{"compound": "H-terminated Ge(110) (one H per surface Ge atom)", "system": "etch step F2(g) → F (on the site's neighbour Ge) + F (on the site's own Ge), with the surface's Ge-Ge (the named bond) parted (the first reaction of F2 near the Ge-Ge chain bond of (*Ge)(*GeH)2GeF), 1.36 nm² cell", "method": "r2SCAN+rVV10", "zero-point correction to the reaction energy (from the separated reactants to the product) [eV]": 0.07}
{"compound": "fluorine-passivated Si0.5Ge0.5(100)-2×1 surface with a single F bonded to every dimer atom", "system": "etch step H(g) → H (on the site's neighbour Ge), with the surface's Ge-Ge parted (the first reaction of H• near the Si-Ge back bond of (*Ge)(*GeF)(*Si)SiF), near the site: one Ge that starts bonded to Si at 2.39, Ge at 2.44, Ge at 2.44 and Ge at 2.45 Å, 1.22 nm² cell", "method": "r2SCAN+rVV10", "remark": "one random arrangement of the alloy", "zero-point correction to the reaction energy (from the separated reactants to the product) [eV]": 0.18}